Simulation summary

At the DFT-r2SCAN level, Co2Nb3NiSi3 in P3m1 (+1% strain applied along the [0001] axis) shows a calculated E_g of 0.00 eV.
According to SevenNet-l3i5 (machine-learned potential), CdHg3Te7Zn3 in R3m (biaxially strained by +2.4% in the (0001) plane) has a ΔE vs. the undeformed cell of 8.197 meV per atom and an average in-plane normal stress (+ tensile, − compressive) of 1.577 GPa.